Crystal	System	Theory	Remark	Maxwellian-averaged ionization rate coefficient at an electron temperature of 2 eV [m³/s]	Maxwellian-averaged ionization rate coefficient at an electron temperature of 3 eV [m³/s]	Maxwellian-averaged ionization rate coefficient at an electron temperature of 5 eV [m³/s]	Maxwellian-averaged ionization rate coefficient at an electron temperature of 10 eV [m³/s]
gaseous RhMe3	name: trimethylrhodium	binary-encounter-Bethe (BEB) theory on G0W0 levels//ωB97X-D3(BJ)	not checked against measurements	9.1e-16	5.8e-15	3.2e-14	1.4e-13